Crystal & System & Theory & Remark & Result \\
\hline
amorphous InGaZnO4 & O atom (bonded to 1 In and 2 Ga; 3.14 Å from the defect) at an O vacancy (charge 0; the missing O was bonded to 2 In and 1 Ga; nearest metals In at 1.4 Å, Ga at 1.7 Å, In at 2.2 Å, Ga at 3.7 Å and Ga at 3.7 Å) & DFT-r2SCAN & not checked against measurements; a learned potential made the glass; with the core hole its sign may differ & initial-state O 1s core-level shift (CLS) from the mean O binding energy in the defect-free film 0.04 eV; initial-state O 1s core-level shift (CLS) from the same atom's binding energy in the pristine structure 0.04 eV \\
HCl adsorbed on Si-CH$_3$-terminated a-SiO$_2$ (4.1 Si-CH$_3$ nm⁻²) & intact molecule, surface coverage 0.69 nm^-2 & HSE06-D3//r2SCAN+rVV10 & not checked against measurements; one small patch, and a learned potential made the glass & E$_{slab}$+ads − E$_{slab}$ − E$_{ads}$,free -0.40 eV \\